First-principles data

[r2SCAN molecular dynamics] initially bare TiN(100), after 2.8 exchanges per nm² of N for 3 Cl, one impact of a neutral 25 eV Ar atom, incident along the normal, aimed at a point 0.1 Å from the highest Ti atom, on a line that passes 0.10 Å from Ti at the top and 0.09 Å from N 1.9 Å below the top, slab at 0 K, depths below the host's highest atom, negative above it (remark: one trajectory, not a mean): depth of the incident particle at 1.2 fs = -4.24 Å, depth of the incident particle at 7.1 fs = -3.59 Å, depth of the incident particle at 13 fs = -2.94 Å, depth of the incident particle at 18.9 fs = -2.30 Å, depth of the incident particle at 26.2 fs = -1.58 Å, depth of the incident particle at 28.8 fs = -1.41 Å
[r2SCAN molecular dynamics] bare Cu(111) slab, one impact of a neutral 25 eV Kr atom, at normal incidence, aiming point 0.1 Å from the highest Cu atom, line of incidence 0.10 Å from surface Cu and 1.36 Å from Cu at a depth of 2.1 Å, substrate at 0 K, depths relative to the highest substrate atom, positive into the substrate (remark: one trajectory, not a mean): depth of the incident particle at 78 fs = -1.17 Å, depth of the incident particle at 121.3 fs = -1.49 Å, depth of the incident particle at 206.9 fs = -2.51 Å, depth of the incident particle at 331.8 fs = -4.14 Å, depth of the incident particle at 459 fs = -5.75 Å, depth of the incident particle at 542.7 fs = -6.72 Å
[r2SCAN molecular dynamics] initially bare monoclinic HfO2(-111), after adding 5.3 HF per nm², one impact of a neutral 25 eV Ar atom, normal incidence, impact parameters 1.68 Å to H (0.8 Å deep) and 1.51 Å to O (1.7 Å deep), slab at 0 K, depth measured from the topmost host atom, positive inward (remark: one trajectory, not a mean): depth of the incident particle at 1.2 fs = -1.89 Å, depth of the incident particle at 7.1 fs = -1.24 Å, depth of the incident particle at 13 fs = -0.59 Å, depth of the incident particle at 18.9 fs = 0.06 Å, depth of the incident particle at 26.2 fs = 0.77 Å, depth of the incident particle at 31.7 fs = 1.05 Å
[r2SCAN molecular dynamics] rearranged form of amorphous Si3N4 with NH2 and NH, one impact of a neutral 35 eV Ar atom, incident along the normal, on a line that passes 1.12 Å from N 4.2 Å below the top and 0.41 Å from Si 5.2 Å below the top, slab at 0 K, depths below the host's highest atom, negative above it (remark: one trajectory, not a mean; a learned potential made the glass): depth of the incident particle at 31.5 fs = 2.84 Å, depth of the incident particle at 37.6 fs = 3.46 Å, depth of the incident particle at 43.1 fs = 3.89 Å, depth of the incident particle at 71.3 fs = 4.29 Å, depth of the incident particle at 126.8 fs = 3.35 Å, depth of the incident particle at 190.9 fs = 1.60 Å
[r2SCAN molecular dynamics] amorphous SiO2 bearing 2.1 trimethylsiloxy (OSiMe3) groups and 2.1 OH groups per nm², one impact of a neutral 50 eV Ar atom, incident along the surface normal, on a trajectory passing 1.65 Å from the H atom 1.5 Å above the top and 0.92 Å from the O atom 1.2 Å below the top, substrate at 0 K, at the moment of maximum force on the projectile (remark: the slab is thin for this impact; one trajectory, not a mean; a learned potential made the glass): depth of the impinging particle referenced to the topmost atom of the host (positive downwards) = 0.37 Å
[r2SCAN molecular dynamics] Si(100)-(2×1) with Br-saturated dimers (1 Br on each dimer Si), one impact of a neutral 25 eV He atom, polar angle 0°, aim 0.1 Å from highest Si, trajectory clearing Br at 2.1 Å above the top by 0.77 Å and Si at the top by 0.10 Å, T_slab = 0 K, depth origin at the host's highest atom, positive downward (remark: the slab is thin for this impact; one trajectory, not a mean): depth of the incident particle at 11.2 fs = -2.28 Å, depth of the incident particle at 13.3 fs = -2.05 Å, depth of the incident particle at 35.7 fs = 1.44 Å, depth of the incident particle at 57.4 fs = 5.42 Å, depth of the incident particle at 82.3 fs = 9.89 Å, depth of the incident particle at 103.3 fs = 14.65 Å
[r2SCAN molecular dynamics] AlN(0001) fully capped at the top Al atoms by NH2 (three in four) and NH3 (one in four), one impact of a neutral 25 eV Ar atom, incident along the surface normal, path 0.88 Å from H at 0.5 Å above the top and 0.77 Å from H at 0.3 Å above the top, substrate at 0 K, depths relative to the highest host atom, positive downward (remark: one trajectory, not a mean): depth of the incident particle at 1.2 fs = -3.35 Å, depth of the incident particle at 7.1 fs = -2.70 Å, depth of the incident particle at 13 fs = -2.06 Å, depth of the incident particle at 20.4 fs = -1.39 Å, depth of the incident particle at 35.5 fs = -0.78 Å, depth of the incident particle at 71.1 fs = -0.93 Å
[r2SCAN molecular dynamics] bare Mo(110) slab, one impact of a neutral 5 eV F atom, θ = 0° from the surface normal, impact parameter b = 0.87 Å (Mo, top layer) and 0.84 Å (Mo, depth 2.1 Å), T_slab = 0 K, depth = 0 at the topmost host atom, negative above (remark: one trajectory, not a mean): depth of the incident particle at 39.8 fs = -1.38 Å, depth of the incident particle at 47.3 fs = -1.65 Å, depth of the incident particle at 137.6 fs = -1.36 Å, depth of the incident particle at 261.5 fs = -2.50 Å, depth of the incident particle at 396.2 fs = -1.96 Å, depth of the incident particle at 596.7 fs = -1.79 Å